Q: What does vdW-DF3-opt2 give for TaIr [P4/mmm]?
A: The N(E) within ~0.2 eV of E$_F$ is 0.721 states/eV per atom, the Fermi-surface average of v$_F$ is 6.561 10⁵ m/s, the Drude ħω_p (rms average over x, y and z) is 7.639 eV, the Drude ħω_p (ab-plane component) is 7.660 eV, the ω$_p$ ∥ c is 7.597 eV and the orientation-averaged ρλ product is 6.242 10⁻¹⁶ Ω m².

Task: estimate the GGA-PBEsol result for Sr$_2$MnO$_2$Cl$_2$ [I4/mmm, #139].
Answer: N(E) within ~0.2 eV of E$_F$ 0.323 states/eV per atom, spin polarization ratio near the Fermi energy -71.73 %, Voigt–Reuss–Hill shear modulus 33.39 GPa, Young's modulus (Voigt–Reuss–Hill average) 83.25 GPa, elastic constant C$_{11}$ 112.5 GPa and elastic constant C$_{12}$ 38.84 GPa